DFT results

gaseous Hf(NMe2)3(NSi2H6)⁻, doublet, anion of: tris(dimethylamido)(disilylamido)hafnium; ωB97X-D3(BJ) (remark: the ion is at best metastable); Hirshfeld charge on Hf: 0.55 e; lowest Hirshfeld charge on a single dimethylamido ligand: -0.37 e; most positive Hirshfeld partial charge on a single N(CH3)2 ligand: -0.31 e; Hirshfeld charge on the disilylamido ligand: -0.56 e; Hirshfeld atomic spin population of hafnium: 0.71; minimum Hirshfeld fragment spin population ρ$_{s}$ among the NMe₂ ligands: 0.06